First-principles data

Si (Fd-3m), interstitial Mg at the Lomer edge dislocation, Burgers vector 1/2⟨110⟩, line along ⟨110⟩, glide plane (001), core structure: 5/7 ring, one defect per 15.4 Å of line by r2SCAN (remark: the crystal between the cell's cores is strongly sheared) => distance from Mg to its nearest atom (in the bulk, charge +2) 2.5 Å, Löwdin charge of Mg (in the bulk, charge +2) 1.61 e